- Sn2Bi2Te5 (P-3m1): r2SCAN+rVV10 (remark: without LO-TO splitting) ω_max(Γ) 142 1/cm